Simulation summary

1. sixfold-coordinated site on GaF<sub>3</sub>(01-12), reaction Ga(OCH3)2* + F* → Ga vacancy + GaF(OCH3)2(g) at a top Ga atom (originally bonded to 6 F), 2.01 nm^2 surface supercell: rev-vdW-DF2//r2SCAN+rVV10 (remark: not checked against measurements; a state may be metastable) ΔE<sub>des</sub> of the etch product 4.37 eV
2. FeCl2(10-14), reaction Fe(hfac)* + Cl* → Fe vacancy + FeCl(hfac)(g) at a top Fe atom (originally bonded to 5 Cl), 1.50 nm² cell: RPBE//r2SCAN+rVV10 (remark: not checked against measurements; includes a rearrangement of the surface; its electronic state is in doubt; the vacancy's form may be peculiar to r2SCAN+rVV10) ΔE<sub>des</sub> of the etch product -0.85 eV
3. surface-fluorinated monoclinic ZrO<sub>2</sub>(-111) (F coverage: 18.0 atoms/nm²), reaction Zr(NMe2)4* → Zr vacancy + Zr(NMe2)4(g) at a top Zr atom (originally bonded to 6 F; already out on the surface, 6.4 Å from its lattice site), rebuilt surface structure, A<sub>cell</sub> = 1.33 nm²: rev-vdW-DF2//r2SCAN+rVV10 (remark: not checked against measurements; includes a rearrangement of the surface; the surface has many rebuilt forms, and lower ones may exist; the surface is metastable, as it has a lower form) ΔE<sub>des</sub> of the etch product 2.74 eV
4. MgCl<sub>2</sub>(10-14) surface, reaction Mg(PF3)2* + 2 Cl* → Mg vacancy + MgCl2(PF3)2(g) at a top Mg atom (originally bonded to 5 Cl), 1.56 nm^2 surface supercell: rev-vdW-DF2//r2SCAN+rVV10 (remark: not checked against measurements; a state may be metastable) ΔE<sub>des</sub> of the etch product 2.33 eV
5. SrF<sub>2</sub>(111) surface, reaction Sr(OCH3)2* → Sr vacancy + Sr(OCH3)2(g) at a top Sr atom (originally bonded to 7 F), 1.29 nm^2 surface supercell: RPBE//r2SCAN+rVV10 (remark: not checked against measurements) ΔE<sub>des</sub> of the etch product 4.42 eV
6. YF<sub>3</sub>(010) surface, reaction Y(OCH3)2* + F* → Y vacancy + YF(OCH3)2(g) at a top Y atom (originally bonded to 8 F), 1.66 nm^2 surface supercell: rev-vdW-DF2//r2SCAN+rVV10 (remark: not checked against measurements) ΔE<sub>des</sub> of the etch product 5.72 eV
7. bare CaO(100), reaction CaCl2(TMEDA)* + 2 H* (on O) → Ca vacancy holding 2 H + CaCl2(TMEDA)(g) (TMEDA = tetramethylethylenediamine) at a top Ca atom (originally bonded to 5 O), 1.37 nm² cell: RPBE//r2SCAN+rVV10 (remark: not checked against measurements; a state may be metastable) ΔE<sub>des</sub> of the etch product 1.17 eV
8. α-PdCl2(110), reaction Pd(hfac)* + Cl* → Pd vacancy + PdCl(hfac)(g) at a top Pd atom (originally bonded to 4 Cl), 1.55 nm² cell: rev-vdW-DF2//r2SCAN+rVV10 (remark: not checked against measurements) ΔE<sub>des</sub> of the etch product 3.02 eV
9. NiF<sub>2</sub>(110) surface, reaction Ni(Me2amd)2* → Ni vacancy + Ni(Me2amd)2(g) (Me2amd = N,N'-dimethylacetamidinate) at a top Ni atom (originally bonded to 5 F), 1.20 nm^2 surface supercell: r2SCAN+rVV10 (remark: not checked against measurements; crowded by its periodic images) ΔE<sub>des</sub> of the etch product 4.63 eV
10. InF<sub>3</sub>(01-12) surface, reaction In(CF3COO)3* → In vacancy + In(CF3COO)3(g) at a top In atom (originally bonded to 6 F), 1.17 nm^2 surface supercell: RPBE//r2SCAN+rVV10 (remark: not checked against measurements; a state may be metastable) ΔE<sub>des</sub> of the etch product 0.51 eV
11. Cl-covered monoclinic HfO<sub>2</sub>(-111), 9.2 Cl atoms/nm², reaction Hf(tfac)4* → Hf vacancy + Hf(tfac)4(g) (tfac = trifluoroacetylacetonate) at a top Hf atom (originally bonded to 4 O and 3 Cl), 1.31 nm^2 surface supercell: rev-vdW-DF2//r2SCAN+rVV10 (remark: not checked against measurements; crowded by its periodic images; includes the strain of a crowded layer; may include a rearrangement of the surface) ΔE<sub>des</sub> of the etch product 1.33 eV
12. HfF4(-111), reaction Hf(hfac)* + 3 F* → Hf vacancy + HfF3(hfac)(g) at a top Hf atom (originally bonded to 6 F), 1.78 nm² cell: HSE06-D3(BJ)//r2SCAN+rVV10 (remark: not checked against measurements) ΔE<sub>des</sub> of the etch product 3.15 eV
13. β-ZrF<sub>4</sub>(100) decorated with a single ZrF<sub>4</sub> unit, reaction Zr(NMe2)4* → Zr(NMe2)4(g) at the added Zr atom (originally bonded to 6 F), 1.54 nm^2 surface supercell: r2SCAN+rVV10 (remark: not checked against measurements; a state may be metastable) ΔE<sub>des</sub> of the etch product 3.00 eV
14. rutile-structured SnO<sub>2</sub>(110) after surface fluorination to 9.3 F/nm², reaction Sn(OiPr)2* + 2 F* → Sn vacancy + SnF2(OiPr)2(g) at a top Sn atom (originally bonded to 5 O and 1 F), 1.29 nm^2 surface supercell: rev-vdW-DF2//r2SCAN+rVV10 (remark: not checked against measurements; a state may be metastable; sensitive to the slab's thickness) ΔE<sub>des</sub> of the etch product 3.14 eV
15. fluorinated bixbyite Y2O3(111), with 3.1 F per nm², reaction Y(OCH3)2* + F* → Y vacancy + YF(OCH3)2(g) at a top Y atom (originally bonded to 3 O and 3 F), 1.94 nm² cell: RPBE//r2SCAN+rVV10 (remark: not checked against measurements) ΔE<sub>des</sub> of the etch product 5.78 eV
16. (100) surface of β-ZrF<sub>4</sub>, reaction Zr(N2H4)* + 4 F* → Zr vacancy + ZrF4(N2H4)(g) at a top Zr atom (originally bonded to 6 F), 1.54 nm^2 surface supercell: rev-vdW-DF2//r2SCAN+rVV10 (remark: not checked against measurements; a state may be metastable) ΔE<sub>des</sub> of the etch product 3.31 eV